Calculated properties

Gd-doped polar orthorhombic HfO2 (Pca2₁) with Gd on 6.25% of cation sites and charge-compensating vacancies on 1.56% of O sites, film orientation (001), biaxial strain +1%, alloy model: one Hf30Gd2O63 SQS, domain state: single, tensor axes: 1 = long axis, 3 = P direction from the fluorite reference
functional: r²SCAN+rVV10
remark: not checked against measurements
piezoelectric strain coefficient d33,f of a clamped thin film, normal to the film plane: -4.61 pm/V

orthorhombic Pca2₁ HfO2, coherently strained (111) film, +2% biaxial, single ferroelectric domain, 1-axis long, 3-axis parallel to the fluorite-referenced polarization
functional: r²SCAN+rVV10
remark: not checked against measurements
piezoelectric strain coefficient d33,f of a clamped thin film, normal to the film plane: -1.06 pm/V

polar o-HfO2 with 12.5% of the cations replaced by Ti, film orientation (111), biaxial strain +2%, alloy model: one Hf28Ti4O64 SQS, domain state: single, tensor axes: 1 = long axis, 3 = P direction from the fluorite reference
functional: LDA
remark: not checked against measurements
piezoelectric strain coefficient d33,f of a clamped thin film, normal to the film plane: -1.80 pm/V

Ca-doped polar orthorhombic HfO2 (Pca2₁) with Ca on 3.12% of cation sites and charge-compensating vacancies on 1.56% of O sites, film orientation (001), biaxial strain +2%, alloy model: one Hf31CaO63 SQS, domain state: single, tensor axes: 1 = long axis, 3 = P direction from the fluorite reference
functional: r²SCAN
remark: not checked against measurements
piezoelectric strain coefficient d33,f of a clamped thin film, normal to the film plane: -5.80 pm/V